Calculated properties

- a-InGaZnO4 model prepared by cooling at 270 K/ps, O atom (neighbours In at 2.06 Å (which has 5 O), In at 2.06 Å (5 O), In at 2.10 Å (5 O); 3.3 Å from the defect) at an O vacancy (charge 0; the missing O was bonded to 2 In and 1 Ga; nearest metals Ga at 1.6 Å, In at 1.7 Å, In at 2.5 Å, In at 3.5 Å and In at 3.5 Å): HSE06 ΔSCF on r2SCAN geometries (remark: not checked against measurements; a learned potential made the glass) O 1s XPS binding energy shift vs. the mean over O atoms in the defect-free film -0.46 eV
- amorphous Si3N4 with 4.3 NH2 and 4.3 NH per nm² versus amorphous SiO2 with 4.1 OH per nm², initial uptake of (1,3-cyclohexadiene)(p-cymene)ruthenium with no inhibitor, precursor at 10 Pa: transition-state theory on HSE06-D3(BJ)//r2SCAN+rVV10 (no better than guessing on published processes) (remark: r2SCAN+rVV10 missed its lab check on sticking probabilities; first steps on ideal surfaces, not a film's selectivity; one patch of a glass that a learned potential made; the limits are for a further step that takes 1 s or no time; the slab has a lower form; this approach missed its lab check on selectivity; uptake on Si3N4 may be too low; uptake on SiO2 may be too low) lower-bound estimate of the decadic logarithm of the uptake-rate ratio of Si3N4 to SiO2 at 150 °C -15.8, lower-bound estimate of the decadic logarithm of the uptake-rate ratio of Si3N4 to SiO2 at 250 °C -15.1, lower-bound estimate of the decadic logarithm of the uptake-rate ratio of Si3N4 to SiO2 at 350 °C -14.6, upper bound on log10(r_Si3N4/r_SiO2) at 150 °C -4.1, upper bound on log10(r_Si3N4/r_SiO2) at 250 °C -0.4, upper bound on log10(r_Si3N4/r_SiO2) at 350 °C 2.2
- GaN, H_i defect, trigonal C_3v center, charge q = +1: HSE06 at r2SCAN's lattice hydrogen–nitrogen bond distance in the defect center 1.006 Å
- alpha-As2Te3 [C2/m, #12], H_i defect, atoms exchanged with reservoirs of the pure elements: r2SCAN+rVV10 with HSE06 band edges (remark: a lower state may be missing; not checked against measurements) defect formation enthalpy with the Fermi energy at midgap 0.73 eV, most stable charge state with the Fermi level at midgap 1 e
- Mg at the Σ13 (510)[001] STGB in bcc Mo, solute coverage of one atom per 0.76 nm²: DFT (PBEsol) (remark: only its sign in r2SCAN was checked against measurements) Rice-Wang strengthening energy per solute atom (positive = strengthening, negative = embrittling), solute in its most stable site on either fracture surface -1.54 eV
- SiH2I2 adsorbed on hydroxylated α-cristobalite SiO2(101) with 4.9 single Si–OH groups per nm², adsorbed without dissociation, 0.61/nm²: r2SCAN+rVV10 deformation energy of the substrate 0.08 eV, adsorbate strain energy (distortion/interaction analysis) 0.00 eV, adsorbate-slab interaction energy, excluding deformation energies -0.59 eV, nonlocal correlation contribution to the adsorption energy (dispersion) -0.29 eV, ΔZPVE upon adsorption 0.01 eV, largest harmonic wavenumber of the adsorbed species 2283 cm⁻¹
- amorphous mixed oxide of indium, gallium and zinc in the atomic proportions 1:2:1, O atom (bonded to 2 Ga and 1 Zn at 1.91 to 1.98 Å), pristine structure from quench run 1: HSE06 on r2SCAN geometries (remark: such values missed their lab check; a learned potential made the glass) C_Q (e²qQ/h) of ¹⁷O 3.64 MHz
- Ru(0001), with a quarter layer of O in hcp hollows (2×2), C atom (bonded to 2 H and 2 C; one of 2 alike) of intact adsorbed trimethyl(pyrrolidino)silane, coverage 0.99 per nm²: RPBE ΔSCF on r2SCAN+rVV10 geometries (remark: its lab check passed, but had no case like this) carbon 1s electron binding energy below the Fermi level after calibration against a single experimental peak 284.66 eV
- Ag diffusion in bulk fcc Cu: RPBE (remark: the same calculation in r2SCAN missed its lab check) substitutional silver energy relative to the most stable silver state there 0.00 eV, relative stability of the Ag_Cu–V_Cu pair (energy above the most stable Ag state there) 0.87 eV
- gaseous Fe(CO)3(OH2)⁻, doublet, in loosely held pieces, anion of: aquatricarbonyliron: r2SCAN-D4//ωB97X-D3(BJ) (remark: a ground state's spin is unsure) electronic energy of the quartet relative to the doublet 0.44 eV
- PH3/aminated m-HfO2(001) (3.8 μ-NH2 and 3.8 μ-OH per nm²), adsorbed without dissociation, 0.95/nm²: ωB97M-V//r2SCAN+rVV10 (remark: not checked against measurements; the surface is metastable, as it has a lower form) adsorption energy, defined as E(adsorbate/surface) − E(surface) − E(free adsorbate) -0.52 eV
- Hf2Au [I4/mmm, #139], structure optimized with r2SCAN: PBEsol + Boltzmann transport with a constant mean free path (remark: not checked against measurements) relative resistivity change in a transverse magnetic field (orbital effect, averaged over three axes, B times mean free path of 100 T nm) 0.69 %, relative resistivity change in a transverse magnetic field (orbital effect, averaged over three axes, B times mean free path of 1000 T nm) 26 %, longitudinal orbital magnetoresistance Δρ/ρ at Bℓ = 100 T nm, averaged over three axes 0.56 %, longitudinal orbital magnetoresistance Δρ/ρ at Bℓ = 1000 T nm, averaged over three axes 16 %
- silicon (100)-(2×1) with a single chlorine on each dimer atom, etch step (*Ge)2(*SiCl)SiCl + Cl(g) → (*Ge)2SiCl2 + *SiCl• (Cl• breaking the Si-Si dimer bond; Ge in place of two of the site's Si neighbours), A = 1.18 nm² per surface cell: r2SCAN+rVV10 (remark: this method missed its lab check on barriers; its electronic state is in doubt; other bonds change too; semilocal DFT tends to lower or remove radicals' barriers; the etchant has already bound at the start; the path was followed in a higher electronic state; the saddle covers only part of the step; the saddle may be that of another motion) activation barrier in the reverse direction 0.52 eV
- bare anatase-phase TiO2 (101) substrate, surface Ti atom (bonded to 5 O, and to O of the adsorbate; 0.7 Å below the adsorbate-free surface's top heavy atom; one of 2 alike) beside reacted hexafluoroacetylacetone (enol) (split into C5HF6O2 (on Ti) and H (on O)), coverage = 0.86/nm2: HSE06 ΔSCF on r2SCAN+rVV10 geometries (remark: its lab check passed, but had no case like this; other products may be lower; less sure, as electrons probably drifted into a level that the hole pulls down; less sure for a transition metal in a compound) XPS chemical shift of Ti 2p3/2 from the substrate component -0.02 eV
- O-terminated TiN(111) (1 ML of O on the sites of the next N layer, with H on one third of the O atoms), adsorbed atomic F, coverage = 1.08/nm2: r2SCAN on r2SCAN+rVV10 geometries (remark: an idealized termination; a bond of the surface opens) Φ (with adsorbate) 3.76 eV
- gas-phase ligand exchange between Si(OCH3)4 and Al(CH3)3 to form Si(CH3)(OCH3)3 and Al(CH3O)(CH3)2: transition-state theory with Eckart tunneling on PBE0-D3(BJ)//ωB97X-D3(BJ) (remark: not checked against measurements) common logarithm of the high-pressure limiting rate coefficient in cm³ molecule⁻¹ s⁻¹ at 100 °C -20.5, common logarithm of the high-pressure limiting rate coefficient in cm³ molecule⁻¹ s⁻¹ at 200 °C -19.6, common logarithm of the high-pressure limiting rate coefficient in cm³ molecule⁻¹ s⁻¹ at 300 °C -18.9, common logarithm of the high-pressure limiting rate coefficient in cm³ molecule⁻¹ s⁻¹ at 400 °C -18.4
- zinc-blende SiGe [F-43m], C on Si's site next to a vacancy of Si, an ordered alloy, net spin 1 μB at charge -1 and 0 μB at charge -2: DD-r2SCAN (remark: the spin is unsure; the same atoms are lower as another defect; a lower electronic state was found; such values missed their lab check) lattice relaxation energy in charge state -1, starting from the relaxed structure of charge state -2 0.15 eV, Huang–Rhys factor S for relaxation in charge state -1 from the geometry of charge state -2 12, energy of the effective phonon mode at charge -1, 1D configuration coordinate for the -1/-2 transition 12 meV, lattice relaxation energy in charge state -2, starting from the relaxed structure of charge state -1 0.23 eV, Huang–Rhys factor S for relaxation in charge state -2 from the geometry of charge state -1 17, energy of the effective phonon mode at charge -2, 1D configuration coordinate for the -1/-2 transition 14 meV
- Mo(PF3)3 adsorbed on the Si-terminated Mo3Si(110) surface: rev-vdW-DF2 (remark: this method missed its lab check) reaction energy to form it from solid molybdenum and gaseous HF, PH3 and H2 -7.48 eV
- an O vacancy in amorphous In-Zn oxide (In:Zn = 5:1), 174-atom sample no. 3: DD-PBE0 (remark: a learned potential made the glass; not checked against measurements; corrected for the glass's own relaxation) depth of the thermodynamic transition level ε(+2/0) below the CBM, using the most stable site for each charge -0.36 eV
- Al5Mo [R-3c, #167], structure optimized with r2SCAN: r2SCAN + Boltzmann transport with a constant mean free path (remark: not checked against measurements) relative resistivity change in a transverse magnetic field (orbital effect, averaged over three axes, B times mean free path of 100 T nm) 1.9 %, relative resistivity change in a transverse magnetic field (orbital effect, averaged over three axes, B times mean free path of 1000 T nm) 33 %, longitudinal orbital magnetoresistance Δρ/ρ at Bℓ = 100 T nm, averaged over three axes 0.88 %, longitudinal orbital magnetoresistance Δρ/ρ at Bℓ = 1000 T nm, averaged over three axes 19 %
- normal Zn-O bond near the interface of a-Al2O3 on a-In3GaZn2O8, 0.6 Å into the amorphous In3GaZn2O8 from interface 2, total charge 0, reaction: Zn-O + H2 → Zn-H + H-O: HISS + transition-state theory with a kT/h prefactor (remark: one path at one site in one model; may include a change elsewhere in the stack; not checked against measurements) log10 of the backward rate constant in s⁻¹, including ZPE correction, at 125 °C -1.2, log10 of the backward rate constant in s⁻¹, including ZPE correction, at 400 °C 4.8
- h-BN (monolayer, free-standing), defect: O_N: rev-vdW-DF2 (remark: the electrons may not be bound; such values missed their lab check) (0/-) thermodynamic transition level above the valence band edge 4.91 eV, charge-state transition energy E(0/-1) on the absolute vacuum scale -1.06 eV
- loss of NH2 from TiCl(NH2)2 to give TiCl(NH2) in the gas phase: CCSD(T)//ωB97X-D3(BJ) (remark: not checked against measurements) bond strength (BDE, 0 K) 4.19 eV
- the reaction Si3H8* → SiH3SiH2* + SiH3* on Si-terminated C54-TiSi2(111) precovered with 10.3 Cl per nm², 1.36 nm² cell: RPBE//rev-vdW-DF2 (remark: the surface itself rearranges; the layer rearranges into a lower form than its reference; an adsorbed state may be short-lived; it may split as it lands; the layer has a lower arrangement that the search missed; the saddle has no imaginary mode on a rigid slab; counts from the reactant's rearranged layer; the top may be too high, as its layer is in a higher form than the reactant's; may include a further rebuilding of the surface; the reactant is unbound in this method, so this means little) activation barrier relative to the adsorbed reactant 3.41 eV
- NHNH(ads) → NHN(ads) + H(ads) on HfN(100) with mixed Hf/N termination: harmonic transition-state theory on RPBE//rev-vdW-DF2 (remark: the program warned about an electronic state) log10 k_f(200 °C) in s⁻¹ 0.4, log10 k_f(300 °C) in s⁻¹ 2.6, log10 k_f(400 °C) in s⁻¹ 4.1, base-10 logarithm of the per-site reverse rate constant in s⁻¹ at 300 °C and unit coverages 3.7, log10 of the reactive uptake coefficient per gas-surface collision at T = 300 °C 0.0
- the reactant complex of the gas-phase abstraction Al(C2H5)3 + OH → Al(C2H4)(C2H5)2 + H2O, doublet: PW6B95-D3(BJ)//ωB97X-D3(BJ) (remark: not checked against measurements) ΔH(298 K) relative to separated reactants -263.2 kJ mol⁻¹
- gaseous HNO3, name: nitric acid: PBE0-D3(BJ)//ωB97X-D3(BJ) (remark: not checked against measurements) adiabatic ionization potential (cation consists of loosely bound fragments) 11.25 eV, AEA (highly stretched anion) 0.79 eV, negative-ion vertical detachment energy (ion considerably stretched) 2.98 eV
- gaseous RhOF2, name: difluorooxorhodium: ωB97M-V//ωB97X-D3(BJ) Rh 4d contribution to the orbital occupied by the extra electron at the optimized anion geometry 53 %, O 2p contribution to the orbital occupied by the extra electron at the optimized anion geometry 27 %, F 2p contribution to the orbital occupied by the extra electron at the optimized anion geometry 14 %, Rh 5s contribution to the orbital occupied by the extra electron at the optimized anion geometry 4 %, RMS orbital radius of the additional electron in the relaxed negative ion 1.4 Å
- SiCl2N(CH3)2* → N(CH3)2* + SiCl2* on Ni/Si-terminated NiSi(111): r2SCAN+rVV10//rev-vdW-DF2 (remark: the same calculation in rev-vdW-DF2 missed its lab check) activation barrier relative to the adsorbed reactant 0.80 eV
- interstitial H at the coincidence interface of B20 CoSi(001) with two sheets of graphene, one solute atom per 0.77 nm², matched at 4:15 surface cells, rotated by 15°, graphene strained by 0.8% and -3%: RPBE+D4 (remark: the same calculation in r2SCAN missed its lab check; an idealized interface, with no sites tried inside the graphene; the interface was relaxed in a higher electronic state; the host has moments that may be an artifact) Rice-Wang work-of-separation change ΔW_sep per segregated atom ending up on the exposed graphene (positive if strengthening) 1.59 eV
- β-Si3N4(0001) with 6.0 NH2 and 6.0 NH per nm², reaction N-MoCl4* + NH3 → N-MoCl3(NH2)* + HCl (co-reactant's ligand exchange; following N-H* + MoCl5 → N-MoCl4* + HCl; the grafted Mo is bonded to one N of the surface; one surface proton has also moved), 1.50 nm² cell: rev-vdW-DF2//r2SCAN+rVV10 (remark: r2SCAN+rVV10 missed its lab check on barriers; other bonds change too) energy barrier of the reverse surface reaction, from adsorbed products 0.49 eV, overall energy barrier including desorption (largest rise from any state to a later one) 1.45 eV
- amorphous mixed oxide of indium, gallium and zinc in the atomic proportions 5:1:3, O atom (of a hydroxyl; neighbours In at 2.18 Å (which has 6 O), In at 2.19 Å (6 O), In at 2.27 Å (5 O); H at 0.984 Å; 0.98 Å from the defect) at interstitial H (charge +1; as a hydroxyl; nearest metals In at 2.3 Å, In at 2.5 Å, In at 2.6 Å, Ga at 2.6 Å and In at 3.2 Å), 1 eV smearing, energy calibration from the experimental ZnO peak position: r2SCAN with a full core hole (remark: such values missed their lab check; a learned potential made the glass) O K-edge absorption threshold (taken at a cross-section of 0.25 Mb) 533.79 eV, O K-edge absorption centroid position in the 528–548 eV window 539.26 eV, oxygen K-edge absorption peak energy (1st of 2 peaks) 536.1 eV, energy of the 2nd of 2 maxima in the oxygen K-edge X-ray absorption spectrum 539.9 eV